In4GaSb2As3 in Cm, -1% biaxial strain in the (100) plane | GAM | elastic strain energy 1.831 meV per atom | average in-plane stress (σxx + σyy)/2 (tensile > 0) -0.851 GPa